DFT results

Formula  Symmetry  Theory  ΔH$_f$ [eV per atom]
AgNiF$_6$  P$\bar{1}$, No. 2  r²SCAN+U+rVV10  -1.47
TiNb$_{15}$Co$_{16}$Ge$_{12}$Si$_4$  R3m, No. 160  DFT-r2SCAN  -0.53
Pb$_{12}$HgZr$_{11}$O$_{36}$  P1, No. 1  DFT-HSE06  -2.32
LaRhO3  Cmcm  DFT-HSE06  -2.23
AgBiOS  P4/nmm, No. 129  DFT-r2SCAN  -0.71
Mn2Ir3Ge2  I4/mmm  DFT-r2SCAN  -0.21
Fe$_6$Al$_2$C  Fm$\bar{3}$m, No. 225  DFT-r2SCAN  -0.03
CsTi9Sb6Te6  P-31m  r²SCAN+rVV10  -0.73